We ran r2SCAN+rVV10 on the etch step (*O)3SiF + Cl(g) → (*O)2SiClF + *O• (Cl• breaking the Si-O back bond, from the Si side) on amorphous SiO2 (4.1 F nm⁻²) (site with one Si atom initially bonded to one F (1.56 Å) and three O (1.61, 1.62, 1.63 Å), 1.45 nm² surface cell) (remark: this method missed its lab check on barriers; one patch of a glass that a learned potential made; one site of one small amorphous model; semilocal DFT tends to lower or remove radicals' barriers; the surface is metastable, as it has a lower form) and found that its activation barrier relative to the adsorbed state is 1.16 eV, its reverse activation energy from an intermediate is 0.37 eV and its max_(i<j) (E_j − E_i) along the reaction path is 1.16 eV. When hydrogen interstitial near the heterointerface of an amorphous La2O3 film on amorphous SiO2 (depth of 4.0 Å in amorphous La2O3 from interface 1, 1 O neighbor(s) in charge state +2, 2 La neighbor(s) in charge state -1) is calculated with HISS (remark: one site in one model; shallow levels aren't counted; its depth differs with its charge), the energetically favored charge state with the Fermi level at the top of the valence band of amorphous La2O3 is 2 e and the stable charge state at the CBM of amorphous La2O3 is -1 e. When an isolated slab with 5 metal-atom layers built from bulk P21/c HfO2 in the (111) orientation (HCl adsorbed on both faces, 3 per 49 Å² on each) is calculated with one-shot HSE06 on r2SCAN+rVV10 orbitals and geometries (remark: not checked against measurements; sensitive to the arrangement of H), the ionization potential change ΔI compared with the bare slab (bulk valence band top to vacuum level, both faces averaged) is 1.69 eV. We ran RPBE//rev-vdW-DF2 on the reaction NbBr5* + Si* → NbBr4* + SiBr* on Si-terminated NbSi2(10-12) precovered with 13.7 Si per nm² (1.53 nm² cell) (remark: the layer has a lower arrangement that the search missed; the surface itself rearranges) and found that its ΔE_a,app (covered − clean), with gas-phase reference states is 1.04 eV. We ran rev-vdW-DF2 on CO adsorbed on Ir(100) (simulation cell of 1.19 nm² in the surface plane) and found that its average adsorption energy per adsorbate at a coverage of 13.4 nm⁻² (negative if bound) is -1.94 eV. We ran LAK on r2SCAN geometries on an O atom (bonded to 2 In and 2 Zn; 3.24 Å from the defect) at an O vacancy (charge +2; the missing O was bonded to 3 In; nearest metals In at 2.1 Å, In at 2.3 Å, In at 2.4 Å, In at 3.0 Å and In at 3.2 Å) in amorphous In-Ga-Zn oxide (In:Ga:Zn = 5:1:6) (remark: such values missed their lab check; a learned potential made the glass) and found that its ¹⁷O C_Q is -1.95 MHz. We ran r2SCAN-D4//ωB97X-D3(BJ) on the gas-phase dissociative ionization e⁻ + WOCl4(py) → WCl4(py)⁺ + O + 2 e⁻ (py: pyridine) (remark: not checked against measurements) and found that its thermodynamic threshold (T = 0 K) is 13.20 eV. We ran r2SCAN meta-GGA on molybdenum disilicide (P6222) (C40, tension ∥ [10-10], all other σ_ij = 0) (remark: treated as a metal, though r2SCAN gives it a small gap) and found that its small-strain Young's modulus is 402 GPa. We ran r2SCAN with HSE06 band edges + a polaron self-interaction correction on an Au_Y center in YAG (yttrium aluminum garnet) (Ia-3d) (remark: spin-orbit coupling matters here, and is left out; less sure for a partly filled d or f shell; a charge may not be stable; the host's gap may be too narrow) and found that its (0/1+) thermodynamic transition level above the valence band edge is 1.52 eV and its (0/1+) thermodynamic transition level below the conduction band edge is 4.73 eV. We ran r2SCAN ΔSCF on HSE06 geometries on an O atom (bonded to 3 Zr at 2.12 to 2.25 Å; 2.8 Å from the defect's centre; 4.2 Å into the amorphous ZrO2 from the interface) at an O vacancy (charge 0; 5.5 Å into the amorphous ZrO2 from the interface) in a stack of a-ZrO2-coated a-Al2O3 (remark: atoms' shifts narrowly missed their lab check; one small model of the interface) and found that its E_B(O 1s, with defect) − E_B(O 1s, same atom without defect) is -0.32 eV. We ran PBEsol on HSE06 geometries on Te on Si's site next to a vacancy of Si in diamond cubic Si (Fd-3m) (charge 0, spin 1, about C3v symmetry, nucleus: Si with 4 Si at 2.36 Å, 3.95 Å from the atom with the most spin, mean of 3 alike) (remark: the ground state is unsure) and found that its net spin within the atom's Voronoi cell is 0.023 electrons. We ran HSE06-D3(BJ)//r2SCAN+rVV10 on the reaction Cl* + H* → HCl(g) (recombinative desorption) at neighbouring atoms of two dimers in one row (Ge-Cl and Ge-H) on Ge (001) (2x1, otherwise H-covered, dimer partner of first atom: 1 Ga) (no Ga–H bond, A = 2.56 nm²) (remark: r2SCAN+rVV10 missed its lab check on barriers; no saddle was found) and found that its activation energy barrier (E_a) is 2.17 eV. We ran transition-state theory on PBEsol on a single Cu adatom at an A step (with a square microfacet) of Hf(0001) (remark: the same calculation in r2SCAN+rVV10 missed its lab check on barriers; the prefactor is assumed, and may be tenfold off) and found that its push-out rate per path for descending the step at 25 °C is 0.14 s⁻¹, its push-out rate per path for descending the step at 100 °C is 62 s⁻¹, its push-out rate per path for descending the step at 250 °C is 63000 s⁻¹ and its push-out rate per path for descending the step at 400 °C is 3e+06 s⁻¹. When the reaction O-H* + O-AlMe2* → (O)2AlMe* + CH4 (later ligand exchange; following O-H* + AlMe3 → O-AlMe2* + CH4; the grafted Al is bonded to one O and one OH of the surface) on amorphous Ta2O5 with 4.7 OH groups per square nanometer (1.27 nm² slab cell) is calculated with ωB97M-V//r2SCAN+rVV10 (remark: r2SCAN+rVV10 missed its lab check on barriers; one patch of a glass that a learned potential made), the activation energy barrier (E_a) is 1.17 eV and the reverse activation energy from the adsorbed products is 1.44 eV. When the product complex (PC) for Al(CH3)2Cl + HBr → Al(CH3)2Br + HCl (protolysis, gas phase) (S = 0) is calculated with PW6B95-D3(BJ)//ωB97X-D3(BJ) (remark: not checked against measurements), the enthalpy change from the free reactants at 298 K is -27.5 kJ mol⁻¹. We ran PBEsol on HSE06 geometries on an N dangling bond (backed by two Si and one Ga) (charge -1; 1.1 Å into the amorphous Si3N4 from the interface at the metal face (0001) of Al0.25Ga0.75N; nearest its centre are N at 0.0 Å, Si at 1.7 Å and Si at 1.7 Å) in a stack of Si3N4 on the polar planes of Al0.25Ga0.75N (remark: atoms' shifts narrowly missed their lab check; one small model of the interface) and found that its initial-state shift in the 1s binding energy of one nitrogen atom caused by the defect centered 0.0 Å away is -1.91 eV, its defect-induced initial-state Si 2p binding-energy shift for one atom 1.7 Å from the defect center (lower-valued of 2 site types at that distance) is -0.86 eV, its defect-induced chemical shift of the silicon 2p binding energy (initial state, one atom, higher-valued of 2 environments at 1.7 Å from the defect centre) is -0.78 eV, its initial-state shift in the 2p binding energy of one gallium atom caused by the defect centered 1.9 Å away is -0.74 eV, its defect-induced initial-state N 1s binding-energy shift for one atom 2.8 Å from the defect center (3rd highest value among 3 site types at that distance) is -0.75 eV and its mean defect-induced initial-state ΔE_B(N 1s) over 2 atoms 2.8 Å from the defect's centre (2nd highest of 3 groups there) is -0.60 eV.